Simulation summary

quartz (O2Si) (P3221), hydrogen–zirconium defect pair (H_i–Zr_Si), spin state with total moment 1 μB for defect charge 0 and 0 μB for defect charge -1, metastable form of the defect at charge 0
functional: HISS
remark: one charge is never the lowest (negative U); one vibration describes it poorly; such values missed their lab check
Huang Rhys factor (charge 0, from the geometry of charge -1): 68
effective phonon energy (charge 0, along the 0/-1 configuration coordinate): 31 meV
Huang Rhys factor (charge -1, from the geometry of charge 0): 52
effective phonon energy (charge -1, along the 0/-1 configuration coordinate): 60 meV
emission width at 0 K (electron capture at charge 0): 0.62 eV
emission width at 0 K (hole capture at charge -1): 0.71 eV

monoclinic O2Zr (P21/c), yttrium–tantalum defect pair (Y_Zr–Ta_Zr), charge +1, spin 1/2, about C1 symmetry, nucleus: Y with 7 O at 2.18 to 2.36 Å, part of the defect, 2.36 Å from the atom with the most spin
functional: PBEsol on HSE06 geometries
net spin on the atom (in its Voronoi cell): -0.004 electrons

gas-phase dissociative ionization e⁻ + Co(NH2)(iPr-amd) → Co(NH2) + iPr-amd⁺ (rearranged) + 2 e⁻, iPr-amd: N,N'-diisopropylacetamidinato
functional: r2SCAN-D4//ωB97X-D3(BJ)
remark: not checked against measurements
thermochemical threshold energy at 0 K: 9.57 eV

amorphous In2O3, O atom (bonded to 4 In; 3.66 Å from the defect) at interstitial H (charge -1; as a hydroxyl; nearest metals In at 2.3 Å, In at 2.7 Å, In at 2.7 Å, In at 2.8 Å and In at 3.1 Å)
functional: LAK on r2SCAN geometries
remark: such values missed their lab check; a learned potential made the glass; it may ionize in a larger cell; metals trap two of the electrons, and in HSE06 such forms are almost never as stable as charge +1; includes a lasting rearrangement of the glass
quadrupole coupling C_Q of ¹⁷O: -2.82 MHz

h-BN, beryllium–beryllium defect pair (Be_B–Be_B), experimental lattice constants, charge state 0, spin S = 1, near-C1 point symmetry
functional: PBEsol on HSE06 geometries
net spin on all the B atoms: 0.05 electrons
net spin on all the Be atoms: 0.04 electrons
net spin on all the N atoms: 1.92 electrons

wurtzite GaN, scandium–fluorine defect pair (Sc_Ga–F_N), total spin moment of 0 μB in the +2 charge state and 1 μB in the +1 charge state
functional: HISS
remark: one charge is never the lowest (negative U); one vibration describes it poorly; from an extrapolated curve; such barriers missed their lab check, and real ones can be far lower
classical capture barrier from the configuration-coordinate curves (electron capture at charge +2): 0.10 eV
Marcus capture barrier (electron capture at charge +2): 0.08 eV
Marcus capture barrier (hole capture at charge +1): 0.36 eV

non-crystalline In–Ga–Zn oxide with [In]:[Ga]:[Zn] = 2:3:1, O atom (bonded to 2 In and 2 Ga at 1.91 to 2.26 Å), pristine structure from quench run 4
functional: r2SCAN meta-GGA
remark: such values missed their lab check; a learned potential made the glass
quadrupole coupling C_Q of ¹⁷O: 2.65 MHz
field-gradient asymmetry η: 0.25

gas-phase dissociative ionization e⁻ + SeCl(NEt2) → Se(NEt2) + Cl⁺ + 2 e⁻
functional: CCSD(T)//ωB97X-D3(BJ)
remark: not checked against measurements
thermochemical threshold energy at 0 K: 15.43 eV

ZnTe (F-43m), vacancy of Te, net spin 1 μB at charge +1 and 0 μB at charge 0
functional: r2SCAN meta-GGA
remark: one charge is never the lowest (negative U)
mass-weighted displacement ΔQ between the charge states (+1/0): 13.87 amu^½ Å
largest displacement of an atom between the charge states (+1/0): 1.35 Å

Al at the coincidence interface of Ir(111) with two sheets of graphene, one solute atom per 0.83 nm², matched at 13:16 surface cells, rotated by 13.9°, graphene strained by -0.5% and -0.5%
functional: r2SCAN+rVV10
remark: not checked against measurements; an idealized interface, with no sites tried inside the graphene
free-surface segregation energy from a substitutional site in bulk Ir (negative if bound) (solute on the graphene fracture surface): 4.17 eV

H_i near the SiO2/Si0.75Ge0.25(001) interface, Si0.75Ge0.25 coherently strained to Si, 0.9 Å deep in the amorphous SiO2 measured from interface #2, number of bonds: 1 to O for charge +1 e, 1 to Si for charge -1 e
functional: r2SCAN meta-GGA
remark: one site in one model; its rebonding leaves an atom further out short of a bond; a lower state of another sort isn't counted; the same calculation in HSE06 missed its lab check
transition level above valence band of Si0.75Ge0.25 (0/-1): 0.46 eV

(100) face of Si0.5Ge0.5 with a dimer reconstruction of 2×1 periodicity and one chemisorbed chlorine per dimer atom, one impact of a neutral 35 eV Ar atom, normal incidence, aim point 0.1 Å from the highest-lying Si, line–atom distances 0.64 Å (Cl, 1.9 Å above top) and 0.10 Å (Si, at top), 0 K slab, depth = distance below the highest host atom, negative when above
functional: r2SCAN molecular dynamics
remark: one trajectory, not a mean
kinetic energy of the slab (at 437.3 fs): 7.68 eV

cubic InP (F-43m), vacancy–sulfur defect pair (V_P–S_P), in the lowest-lying minimum on its diffusion path
functional: HSE06 hybrid DFT
remark: the pair may not be bound; the same calculation in r2SCAN missed its lab check
relaxation volume (charge +2, Fermi level at the valence band top): -2.6 Å³
relaxation volume (charge +2, Fermi level at the conduction band bottom): 25.8 Å³

hafnium zirconium oxide HfZrO4 (Pc), tungsten–nitrogen defect pair (W_Hf–N_O), polar orthorhombic phase, Hf and Zr in alternate (001) planes, charge 0, spin 1/2, on the O site with 2 Hf and 1 Zr at a mean 2.11 Å, about C1 symmetry, nucleus: O with 1 W at 2.01 Å, 1 Hf at 2.05 Å and 1 Zr at 2.19 Å, 2.01 Å from the atom with the most spin
functional: r2SCAN on HSE06 geometries
net spin on the atom (in its Voronoi cell): 0.044 electrons

amorphous Ga-Zn oxide (Ga:Zn = 1:1), O atom (bonded to 1 Ga and 2 Zn; 2.95 Å from the defect) at interstitial H (charge -1; as H on metal; nearest metals Zn at 1.6 Å, Zn at 1.6 Å, Ga at 2.7 Å, Ga at 3.0 Å and Ga at 3.4 Å)
functional: r2SCAN meta-GGA
remark: such values missed their lab check; a learned potential made the glass; usually not the lowest form at this charge; includes a lasting rearrangement of the glass
quadrupole coupling C_Q of ¹⁷O: 5.34 MHz
field-gradient asymmetry η: 0.38

diamond (C), magnesium–germanium defect pair (Mg_C–Ge_C), charge -1, spin 1/2, about Cs symmetry, nucleus: C with 4 C at 1.49 to 1.58 Å, 2.24 Å from the atom with the most spin, mean of 2 alike
functional: r2SCAN on HSE06 geometries
remark: in a test radical the isotropic part was over 25% off the all-electron value
isotropic ¹³C hyperfine coupling a: 37.5 MHz
axial ¹³C hyperfine coupling b (A∥ = a + 2b): 1.53 MHz

Y-doped m-HfO2 (P21/c, 6.25% cation substitution, charge-compensating vacancies at 1.56% of O sites, dopants sequentially filling neighboring cation planes normal to the polar-phase b axis), fully relaxed Hf30Y2O63 supercell
functional: HSE06 hybrid DFT
remark: not checked against measurements
shortest edge of the pseudocubic cell: 5.148 Å
middle edge of the pseudocubic cell: 5.189 Å
longest edge of the pseudocubic cell: 5.316 Å

bilayer of H-WSTe (Te-W-S from the bottom) on H-WSTe (S-W-Te from the bottom) in AbA CbC stacking, bottom-up stacking notation, uppercase anions
functional: optB86b-vdW
remark: not checked against measurements
interlayer shear mode of rigid layers: 4.8 cm-1
interlayer breathing mode of rigid layers: 22.4 cm-1

the reaction RuCl2(CO)3* → RuCl2(CO)2* + CO* on Al-terminated RuAl(100) precovered with 3.7 C2H5 per nm², 1.07 nm² cell
functional: RPBE//rev-vdW-DF2
energy of the transition state relative to the gas-phase reactant: -0.02 eV

O interstitial at the a-SiO2/a-InGaZnO4 interface, structural model 2, z = 0.4 Å into a-SiO2 (z = 0 at interface 2), nearest bonded atoms 2 O at q = +2, 1 Si and 2 Zn at q = -2
functional: HSE06 hybrid DFT
remark: one site in one model; this method missed its lab check
transition level above valence band of amorphous InGaZnO4 (+2/+1): 1.26 eV
transition level below conduction band of amorphous InGaZnO4 (+2/+1): 1.36 eV
transition level above valence band of amorphous SiO2 (+2/+1): 2.01 eV
transition level below conduction band of amorphous SiO2 (+2/+1): 5.46 eV
transition level above valence band of amorphous InGaZnO4 (+1/0): 1.29 eV
transition level below conduction band of amorphous InGaZnO4 (+1/0): 1.33 eV

interstitial H near the interface of SiO2 on Si(001) under 1.5% biaxial tension, 5.5 Å into the amorphous SiO2 from interface 1, bonded to 1 O at charge +1, bonded to 1 Si at charge -1, Fermi level at the VBM of Si, against H2 molecules
functional: HSE06 hybrid DFT
remark: one site in one model; its depth differs with its charge; not checked against measurements
formation energy (charge -1): 2.51 eV

gaseous ReS3, name: rhenium trisulfide
functional: G0W0@ωB97X-D3(BJ)//ωB97X-D3(BJ)
remark: not checked against measurements
binding energy of occupied level 7 (counted from the highest, with levels of like energy grouped): 12.1 eV
binding energy of occupied level 8 (counted from the highest, with levels of like energy grouped): 12.8 eV
binding energy of occupied level 9 (counted from the highest, with levels of like energy grouped): 13.0 eV
binding energy of occupied level 10 (counted from the highest, with levels of like energy grouped): 21.2 eV
binding energy of occupied level 11 (counted from the highest, with levels of like energy grouped): 21.9 eV

amorphous InZnO_x (In/Zn = 1/1), Zn atom (bonded to 5 O; 3.34 Å from the defect) at interstitial H (charge -1; as a hydroxyl; nearest metals Zn at 2.3 Å, Zn at 2.5 Å, In at 2.8 Å, Zn at 3.3 Å and In at 3.3 Å)
functional: LAK on r2SCAN geometries
remark: such values missed their lab check; a learned potential made the glass; it may ionize in a larger cell; metals trap two of the electrons, and in HSE06 such forms are almost never as stable as charge +1
quadrupole coupling C_Q of ⁶⁷Zn: 19.6 MHz

hydrogenated amorphous silicon carbide (SiC:H) with 42% H (modelled as Si40C44H60), reaction Si-Si + CH3OH → Si-OCH3 + H-Si of one molecule with one Si-Si bond, at one 2.38 Å bond picked as typical, with the attacked Si bonded to 3 C and 1 Si, and the leaving Si to 3 C and 1 Si at angles of 97°, 109° and 115° to the bond
functional: rev-vdW-DF2 on r2SCAN+rVV10 geometries
remark: not checked against measurements; the glass is a bond-switching model
energy of the molecule beside the bond before it reacts (relative to the free gas and the empty glass): -0.65 eV

amorphous InZnO_x (In/Zn = 5/1), O atom (bonded to 3 In; 3.27 Å from the defect) at interstitial H (charge +1; as a hydroxyl; nearest metals Zn at 2.5 Å, In at 2.6 Å, In at 2.6 Å, In at 3.0 Å and Zn at 3.2 Å)
functional: r2SCAN meta-GGA
remark: not checked against measurements; a learned potential made the glass; without the cell's charged background, about 0.2 eV higher per unit of positive charge; with the core hole its sign may differ
initial-state O 1s binding-energy shift (relative to its element's mean in the defect-free film): -0.39 eV
initial-state O 1s binding-energy shift (relative to the same atom without the defect): 0.10 eV

N-decorated V_O near the interface between Al2O3 and GaN(0001), Al2O3/GaN interface #2 (N-polar, (000-1)), 1.1 Å on the amorphous Al2O3 side
functional: r2SCAN meta-GGA
remark: one site in one model; a nearby site is lower; a lower state of another sort isn't counted; a lower structure may be missing; not checked against measurements
binding energy (positive if bound) relative to a free N atom (Fermi level at the VBM of GaN): 4.69 eV

aqueous-phase Si–O bond cleavage of Si(NH2)2(OH)–OSiH3 (silicon oxynitride cluster) by OH⁻ in the presence of N(CH3)4⁺, associative mechanism, 3 additional explicit waters, preformed etchant complex at 1 mol/L
functional: ωB97M-V/SMD//B3LYP-D4
remark: this method missed its lab check
Gibbs energy barrier at 25 °C (largest rise from the reactants or any minimum reached first): 47.8 kJ/mol
log10 of the Eyring rate per bond in s⁻¹ (25 °C, 1 mol/L of preassociated etchant): 4.4

S at the (11-22)[1-100] symmetric tilt grain boundary in hcp Ru, one solute atom per 0.95 nm²
functional: DFT (PBEsol)
remark: only its sign in r2SCAN was checked against measurements
Rice-Wang change in the work of separation per solute atom (negative if embrittling) (solute at its most stable site on either fracture surface): -3.95 eV

CH3CH2OH adsorbed on Ir(111) precovered with 7.8 Cl per nm², 1.03 nm² cell
functional: optB88-vdW//rev-vdW-DF2
remark: the same calculation in rev-vdW-DF2 missed its lab check on clean surfaces; the layer rearranges into a higher form than its reference, and a lower one may exist; the search may have missed a lower arrangement of the layer
adsorption energy (negative if bound): -0.81 eV
change in adsorption energy from the clean surface (positive if weaker): 0.02 eV

monoclinic HfO2 (P21/c), S on O's site next to interstitial Cu, charge +2, spin 1/2, on the O site with 3 Hf at a mean 2.08 Å, about C1 symmetry, nucleus: Cu with 3 O at 1.91 to 1.95 Å, 1 S at 2.25 Å and 2 Hf at 2.60 to 2.61 Å, part of the defect and with the most spin
functional: PBEsol on HSE06 geometries
remark: transition-metal guests' couplings missed their lab check; much of the isotropic part may be the PAW potential's error; the orbital term is left out, and may be large
isotropic ⁶³Cu hyperfine coupling a: -212 MHz

ferroelectric o-phase (Pca21) HfO2 (001) layer between two grounded Zr (0001) contacts, 8 cation planes thick, hcp Zr strained to fit the film, abrupt single-domain model, polarization counted from cubic fluorite, planes counted from the interface that the polarization points away from
functional: r2SCAN+rVV10
remark: not checked against measurements; the electrode is strained by up to 7.1%; an electrode reconstructed
density of states at the Fermi level in cation plane 1: 0.15 per eV per cation
density of states at the Fermi level in cation plane 2: 0.0090 per eV per cation
density of states at the Fermi level in cation plane 3: 0.00085 per eV per cation
density of states at the Fermi level in cation plane 4: 0.00010 per eV per cation
density of states at the Fermi level in cation plane 5: 0.00015 per eV per cation
density of states at the Fermi level in cation plane 6: 0.0017 per eV per cation

Sn3 cluster adsorbed on monolayer MoTe2, lowest-energy geometry found, no chemical reaction with the support
functional: rev-vdW-DF2
remark: the same calculation in r2SCAN+rVV10 missed its lab check
binding energy per atom against isolated adatoms (positive if bound): 1.18 eV
energy to detach one atom as an isolated adatom: 1.81 eV